Computed values

* ZnGa₂SnAs₄ in I-42m: r2SCAN mean atomic volume 24.0 A^3/atom